DFT results

O vacancy near the interface of amorphous Al2O3 on cubic bixbyite In2O3(001), 4.0 Å into the amorphous Al2O3 from interface 1, at a site bonded to 3 Al
functional: DFT-r2SCAN
remark: one site in one model; one charge is only metastable; includes a wider rearrangement of the stack; not converged with the cell's size; a lower structure may be missing; the same calculation in HSE06 missed its lab check
+2/+1 thermodynamic transition level with respect to the VBM of bixbyite In2O3: 3.31 eV
+2/0 thermodynamic transition level with respect to the VBM of bixbyite In2O3: 2.85 eV